Simulation summary

- InO (I4/mmm, tetragonal), at p = 2 GPa: M06-HF computed direct band gap 8.016 eV
- MgZn₅S₄Te₂ (Cm, monoclinic): DFT (LDA) computed direct band gap 0.818 eV
- ordered In₀.₅Al₀.₅S₀.₅Te₀.₅ (Pm, monoclinic), -1% (001) biaxial strain: hybrid DFT (HSE06) computed direct band gap 1.968 eV
- Sr₂AuN (R3m, rhombohedral): SCAN computed direct band gap 0.930 eV
- AgAuCl₄ (C2/c, monoclinic): r²SCAN+D3(BJ)-ATM+SOC computed direct band gap 0.830 eV
- GaSF (R3m, rhombohedral), at p = 8 GPa: DD-RSH-CAM computed direct band gap 5.998 eV
- ordered In₀.₅Ga₀.₅P₀.₇₅As₀.₂₅ (P3m1, trigonal): hybrid DFT (HSE06) computed direct band gap 1.204 eV
- GaAlTe2 (Pnma): DD-r²SCANH computed direct band gap 2.056 eV